HSE06 hybrid DFT predicts that RbK3Au2Bi2 (space group No. 6) has a calculated minimum vertical gap between the valence and conduction bands of 1.50 eV, a calculated Eg (with SOC) of 1.18 eV and a calculated minimum direct band gap with spin-orbit coupling of 1.45 eV.
r2SCAN meta-GGA predicts that Sc2TaNbGe2 (space group No. 115) has a plasma frequency of 3.39 eV, a root-mean-square Fermi velocity of 4.41 ×10⁵ m/s, a ρλ of 20.3 ×10⁻¹⁶ Ω m², a lowest plasma frequency ωp of 2.53 eV, a ħω_p (max) of 3.74 eV and a product of resistivity and electron mean free path along the most favourable axis of 17.4 ×10⁻¹⁶ Ω m².
r2SCAN meta-GGA predicts that BaCo2Ga3Al6 (space group No. 191) (remark: metallic, and in good metals electrons carry most of the heat) has a Pugh's ductility index (B/G) of 1.38, a longitudinal speed of sound of 6.00 km/s, a transverse speed of sound of 3.65 km/s, a Debye sound velocity vD of 4.03 km/s, a θ_Debye of 460 K and a minimal lattice thermal conductivity (k_min) of 1.1 W/m-K.
r2SCAN meta-GGA predicts that TaFe4Al (space group No. 216) has an unscreened free-electron (Drude) plasma energy of 3.23 eV, a first (lowest) plasmon energy of 19.71 eV, a −Re(ε)/Im(ε) at a wavelength of 633 nm of 0.03, a total solar absorptance of an opaque surface of 40 %, a luminous transmittance T_lum for a 10 nm thin film of 18 % and an average imaginary part of the interband relative permittivity (800–2500 nm) of 45.